Q: What does r2SCAN+rVV10 give for the rock salt-structured lithium fluoride (001)–platinum(001) interface?
A: The separation between the metal and substrate slabs is 2.85 angstrom.